compound & symmetry & case & method & remark & result \\
\hline
tetragonal ZnNiIrMo & I-4m2 & in the unit cell of TaIrNiZn & r2SCAN & - & mean distance to the nearest neighbour 2.669 Å; mean distance from the Mo site to its 12 nearest neighbours 2.699 Å \\
PbSnS2 & Pmmn & on the lattice of PbSnSe2 & r2SCAN & - & mean distance to the nearest neighbour 2.773 Å; mean distance from the S site to its 6 nearest neighbours 3.062 Å \\
monoclinic BiSbV$_{2}$O$_{8}$ & P2 & (100)-plane biaxial strain: +4.5%, cell clamped out of plane & r2SCAN & - & mean distance to the nearest neighbour 1.763 Å; shortest distance from V to its first shell of neighbours 1.675 Å; longest distance from V to its first shell of neighbours 1.755 Å \\
orthorhombic AuPtIrTi & Pmmm & in the unit cell of TiIrPtNi & r2SCAN & - & mean distance to the nearest neighbour 2.643 Å; mean distance from the Au site to its 12 nearest neighbours 2.683 Å \\
monoclinic ordered Cs$_{0.4}$Li$_{0.6}$At & C2/m & (100)-plane biaxial strain: +3.6%, cell clamped out of plane & HSE06 & - & mean distance to the nearest neighbour 3.123 Å; shortest distance from At to its first shell of neighbours 2.818 Å; longest distance from At to its first shell of neighbours 2.929 Å \\
BaCaF2 & R-3m & +1.6% uniaxial strain along [11-20], other dimensions held & r2SCAN & - & mean distance to the nearest neighbour 2.362 Å; shortest distance from Ca to its first shell of neighbours 2.250 Å; longest distance from Ca to its first shell of neighbours 2.250 Å \\
trigonal VHf$_{2}$S$_{3}$Te$_{3}$ & P3m1 & in the unit cell of Hf$_{2}$NbS$_{3}$Te$_{3}$ & rVV10 & - & mean distance to the nearest neighbour 2.669 Å; mean distance from the V site to its 3 nearest neighbours 2.396 Å \\
Nb2W3Ta4 & P-3m1 & on the lattice of Nb2W3Mo4 & r2SCAN & - & mean distance to the nearest neighbour 2.736 Å; mean distance from the Ta site to its 8 nearest neighbours 2.766 Å \\
orthorhombic gallium(III) sulfide & Imm2 & - & r2SCAN & doubtful: two programs disagree under PBEsol & mean distance to the nearest neighbour 2.249 Å \\
tetragonal BSi$_{2}$As & I-42d & (001)-plane biaxial strain: +1.5%, cell clamped out of plane & HSE06 & - & mean distance to the nearest neighbour 2.133 Å; shortest distance from As to its first shell of neighbours 2.407 Å; longest distance from As to its first shell of neighbours 2.407 Å \\
Ag2HgGeS3Te & Cm & +3% biaxial strain in the (001) plane, other dimensions held & r2SCAN & - & mean distance to the nearest neighbour 2.434 Å; shortest distance from Hg to its first shell of neighbours 2.630 Å; longest distance from Hg to its first shell of neighbours 2.797 Å \\
cubic Ag$_{2}$ScMg & Fm-3m & in the unit cell of MgScCu$_{2}$ & r2SCAN & - & mean distance to the nearest neighbour 2.748 Å; mean distance from the Ag site to its 8 nearest neighbours 2.748 Å \\
Hg2OS & Cm & on the lattice of Cd2OS & r2SCAN & - & mean distance to the nearest neighbour 2.282 Å; mean distance from the Hg site to its first shell of neighbours 2.310 Å \\
orthorhombic AlTi$_{2}$SiGe & Imm2 & in the unit cell of Hf$_{2}$AlSiGe & r2SCAN & - & mean distance to the nearest neighbour 2.583 Å; mean distance from the Ti site to its 8 nearest neighbours 2.839 Å \\
rhombohedral FeVF$_{6}$ & R-3 & (0001)-plane biaxial strain: +2%, cell clamped out of plane & PBEsol & - & mean distance to the nearest neighbour 1.886 Å; shortest distance from F to its first shell of neighbours 1.873 Å; longest distance from F to its first shell of neighbours 1.977 Å \\
Cu3O & P6322 & on the lattice of Cu3N & r2SCAN & - & mean distance to the nearest neighbour 2.023 Å; mean distance from the O site to its 6 nearest neighbours 2.023 Å \\
monoclinic ZnNb$_{2}$Cl$_{6}$ & C2/m & in the unit cell of Nb$_{2}$CdCl$_{6}$ & r2SCAN+D3(BJ) & - & mean distance to the nearest neighbour 2.463 Å; mean distance from the Zn site to its 6 nearest neighbours 2.477 Å \\
cubic SnSrNaK & F-43m & in the unit cell of KNaCaSn & r2SCAN & - & mean distance to the nearest neighbour 3.416 Å; mean distance from the Sr site to its 8 nearest neighbours 3.416 Å \\
NbZr2CN2 & I4mm & on the lattice of HfZr2CN2 & r2SCAN & - & mean distance to the nearest neighbour 2.261 Å; mean distance from the Nb site to its 6 nearest neighbours 2.296 Å \\
MgCd3S3Se & P3m1 & +2.4% biaxial strain in the (0001) plane, other dimensions held & r2SCAN & - & mean distance to the nearest neighbour 2.580 Å; shortest distance from S to its first shell of neighbours 2.552 Å; longest distance from S to its first shell of neighbours 2.591 Å \\
Mg2Si & Fm-3m & -3.6% uniaxial strain along [001], other dimensions held & HSE06 & - & mean distance to the nearest neighbour 2.708 Å; shortest distance from Si to its first shell of neighbours 2.708 Å; longest distance from Si to its first shell of neighbours 2.708 Å \\
TiNiCuAl & P-6m2 & on the lattice of ZrNiCuAl & r2SCAN & - & mean distance to the nearest neighbour 2.525 Å; mean distance from the Ti site to its first shell of neighbours 2.809 Å \\
tetragonal Al$_{2}$Rh$_{3}$Nb & P4/mmm & in the unit cell of NbRh$_{3}$Ga$_{2}$ & r2SCAN & - & mean distance to the nearest neighbour 2.610 Å; mean distance from the Al site to its 8 nearest neighbours 2.576 Å \\
tetragonal lutetium oxyiodide & P4/nmm & in the unit cell of LaOI & r2SCAN+D3(BJ) & - & mean distance to the nearest neighbour 2.673 Å; mean distance from the Lu site to its 4 nearest neighbours 2.268 Å \\
trigonal Ga$_{2}$In$_{2}$NSb$_{3}$ & P3m1 & +1.2% shear deformation between [11-20] and [0001] & r2SCAN & - & mean distance to the nearest neighbour 2.475 Å; shortest distance from In to its first shell of neighbours 2.144 Å; longest distance from In to its first shell of neighbours 2.476 Å \\
cubic AlLiIrZr & F-43m & in the unit cell of ZrIrCuAl & PBEsol & - & mean distance to the nearest neighbour 2.710 Å; mean distance from the Li site to its 8 nearest neighbours 2.710 Å \\
Au2N2C2SO & Pm & +3% biaxial strain in the (001) plane, other dimensions held & HSE06+D3 & - & mean distance to the nearest neighbour 1.448 Å; shortest distance from S to its first shell of neighbours 1.555 Å; longest distance from S to its first shell of neighbours 1.555 Å \\
rhombohedral In$_{4}$GaAs$_{2}$Bi$_{3}$ & R3m & in the unit cell of In$_{4}$GaAs$_{2}$Sb$_{3}$ & r2SCAN & - & mean distance to the nearest neighbour 2.682 Å; mean distance from the Bi site to its 4 nearest neighbours 2.782 Å \\
monoclinic Ga$_{2}$Si$_{2}$O$_{7}$ & C2/m & in the unit cell of In$_{2}$Si$_{2}$O$_{7}$ & HSE06 & - & mean distance to the nearest neighbour 1.735 Å; mean distance from the Ga site to its 6 nearest neighbours 2.141 Å \\
NaSnIrH6 & P3m1 & on the lattice of NaPbIrH6 & r2SCAN & - & mean distance to the nearest neighbour 1.850 Å; mean distance from the Sn site to its 15 nearest neighbours 2.776 Å \\
Na2ZnSnSTe3 & Cm & with the lattice vectors of Ag2ZnSnSTe3 & r2SCAN & - & mean distance to the nearest neighbour 2.508 Å; mean distance from the Na site to its 4 nearest neighbours 2.794 Å \\
monoclinic WKCsO$_{2}$F$_{4}$ & Cm & (001)-plane biaxial strain: +3%, cell clamped out of plane & r2SCAN & - & mean distance to the nearest neighbour 2.110 Å; shortest distance from O to its first shell of neighbours 1.785 Å; longest distance from O to its first shell of neighbours 1.801 Å \\